rhombohedral FeNi [R-3m, No. 166] was studied in PW91 (remark: doubtful: it includes the strain energy of another functional's geometry), where its energy relative to the P4mm structure equals 47.00 meV/atom.
rhombohedral calcium titanate [R3m, No. 160] was studied in rSCAN (remark: doubtful: it includes the strain energy of another functional's geometry), where its energy relative to the P4mm structure equals 3.34 meV/atom.
Within DFT-PBE, cubic PbTiO3 [Pm-3m] (started as Pm-3m) is found to have an energy relative to the P4mm structure of 43.86 meV/atom.
Within DFT-PBEsol, rhombohedral strontium hafnate [R3m, No. 160] is found to have an energy relative to the P4mm structure of 0.06 meV/atom.
monoclinic BiAgO2 [C2/m, No. 12] was studied in SevenNet-l3i5+D3(BJ) (machine-learned potential), where its energy relative to the P4mm structure equals -146.3 meV/atom.
Within rigid-ion Morse (force field), BaTiO3 [Amm2] is found to have an energy relative to the P4mm structure of 0.00 meV/atom.
orthorhombic copper indium oxide [Pna2_1, No. 33] was studied in DFT-PBE, where its energy relative to the P4mm structure equals -221.1 meV/atom.
tetragonal TiZrBa2O6 [P4mm, No. 99] (space group Cm before optimization) was studied in PBE+U (remark: doubtful: it includes the strain energy of another functional's geometry), where its energy relative to the P4mm structure equals 0.02 meV/atom.
Within MACE-MPA-0 (machine-learned potential), tetragonal TiHfPb2O6 [P4mm, No. 99] (space group Cm before optimization) is found to have an energy relative to the P4mm structure of 0.00 meV/atom.
rhombohedral KNbO3 [R3m] was studied in MACE-MPA-0+D3(BJ) (machine-learned potential), where its energy relative to the P4mm structure equals -1.33 meV/atom.
cubic bismuth scandate [Pm-3m, No. 221] was studied in MACE-MPA-0 (machine-learned potential), where its energy relative to the P4mm structure equals 245.5 meV/atom.